r²SCAN predicts that Cu₃NbS₂Se₂ (Cmm2, orthorhombic) has a mean Cu on-site force constant of 76 N/m, a mean Nb on-site force constant of 389 N/m, a mean Se on-site force constant of 144 N/m and a mean S on-site force constant of 159 N/m.
r²SCAN+rVV10 predicts that strontium phosphide (Ia3̄, cubic) has a mean Sr on-site force constant of 75 N/m and a mean P on-site force constant of 83 N/m.
r²SCAN predicts that Cu₃GeO₄ (Pmn2₁, orthorhombic) has a mean Cu on-site force constant of 108 N/m, a mean Ge on-site force constant of 503 N/m and a mean O on-site force constant of 209 N/m.
r²SCAN predicts that HfO₅Te (C2/c, monoclinic) has a mean Hf on-site force constant of 355 N/m, a mean Te on-site force constant of 783 N/m and a mean O on-site force constant of 260 N/m.
r²SCAN predicts that Al₂Fe₃Si₃ (P1̄, triclinic) has a mean Fe on-site force constant of 281 N/m, a mean Al on-site force constant of 177 N/m and a mean Si on-site force constant of 219 N/m.
r²SCAN predicts that MnSiY (P4/nmm, tetragonal) has a mean Y on-site force constant of 115 N/m, a mean Mn on-site force constant of 120 N/m and a mean Si on-site force constant of 128 N/m.
r²SCAN+U gives Ni2V2O7 (C2/m) a mean Ni on-site force constant of 144 N/m, a mean V on-site force constant of 676 N/m and a mean O on-site force constant of 237 N/m.
r²SCAN gives YPdGa (Pnma) a mean Y on-site force constant of 91 N/m, a mean Pd on-site force constant of 89 N/m and a mean Ga on-site force constant of 101 N/m.
r²SCAN predicts that Gd2OSe2 (Pnma) has a mean Gd on-site force constant of 146 N/m, a mean O on-site force constant of 146 N/m and a mean Se on-site force constant of 96 N/m.
r²SCAN+U predicts that FeNiO₅P (Pnma, orthorhombic) has a mean Ni on-site force constant of 194 N/m, a mean Fe on-site force constant of 273 N/m, a mean P on-site force constant of 997 N/m and a mean O on-site force constant of 324 N/m.
r²SCAN gives CeLi₂MgSe₄ (P2/m, monoclinic) a mean Li on-site force constant of 16 N/m, a mean Ce on-site force constant of 165 N/m, a mean Mg on-site force constant of 52 N/m and a mean Se on-site force constant of 79 N/m.
r²SCAN gives CuFe₂Rh₃S₈ (R3m, rhombohedral) a mean Cu on-site force constant of 91 N/m, a mean Fe on-site force constant of 137 N/m, a mean Rh on-site force constant of 246 N/m and a mean S on-site force constant of 168 N/m.
r²SCAN gives GeNaNd₃S₇ (P6₃, hexagonal) a mean Na on-site force constant of 74 N/m, a mean Nd on-site force constant of 113 N/m, a mean Ge on-site force constant of 266 N/m and a mean S on-site force constant of 118 N/m.
r²SCAN+U+rVV10 gives B₂F₈Ni (C2/c, monoclinic) a mean Ni on-site force constant of 228 N/m, a mean B on-site force constant of 589 N/m and a mean F on-site force constant of 239 N/m.
r²SCAN gives RhYb (Pm3̄m, cubic) a mean Yb on-site force constant of 114 N/m and a mean Rh on-site force constant of 85 N/m.
r²SCAN+rVV10 gives tetragonal silver iodide a mean Ag on-site force constant of 33 N/m and a mean I on-site force constant of 61 N/m.
r²SCAN+U gives Y5Co2O12 (P1) a mean Y on-site force constant of 231 N/m, a mean Co on-site force constant of 495 N/m and a mean O on-site force constant of 193 N/m.
r²SCAN+U predicts that MnO₈TaZr₂ (C2/m, monoclinic) has a mean Mn on-site force constant of 255 N/m, a mean Zr on-site force constant of 324 N/m, a mean Ta on-site force constant of 431 N/m and a mean O on-site force constant of 205 N/m.
r²SCAN gives Cu3(CO3)2(OH)2 (P21/c) a mean Cu on-site force constant of 234 N/m, a mean H on-site force constant of 272 N/m, a mean C on-site force constant of 879 N/m and a mean O on-site force constant of 414 N/m.
r²SCAN predicts that K₃S₈Sc₃Sn (R3̄m, rhombohedral) has a mean K on-site force constant of 38 N/m, a mean Sc on-site force constant of 127 N/m, a mean Sn on-site force constant of 159 N/m and a mean S on-site force constant of 107 N/m.
r²SCAN gives Ca₃Ge₅O₁₄Zn (P321, trigonal) a mean Ca on-site force constant of 108 N/m, a mean Zn on-site force constant of 157 N/m, a mean Ge on-site force constant of 556 N/m and a mean O on-site force constant of 257 N/m.
r²SCAN gives ordered BaHf₀.₅Zr₀.₅O₃ (Fm3̄m, cubic) a mean Ba on-site force constant of 95 N/m, a mean Hf on-site force constant of 359 N/m, a mean Zr on-site force constant of 347 N/m and a mean O on-site force constant of 161 N/m.
r²SCAN+U gives NiInTeO6 (P42nm) a mean Ni on-site force constant of 289 N/m, a mean In on-site force constant of 289 N/m, a mean Te on-site force constant of 605 N/m and a mean O on-site force constant of 224 N/m.
r²SCAN+rVV10 predicts that Cs₂Mn₃Se₄ (Ibam, orthorhombic) has a mean Cs on-site force constant of 29 N/m, a mean Mn on-site force constant of 107 N/m and a mean Se on-site force constant of 99 N/m.